formula	symmetry	method	formation enthalpy [eV per atom]
Nb₁₁MnSi₂₄	C222	r²SCAN	-0.5
K2CaHgF6	R3	r²SCAN	-2.9
monoclinic Nb₆C₅	C2/m	r²SCAN	-0.7
La₃GdW₆O₂₃F	P1	r²SCAN	-2.8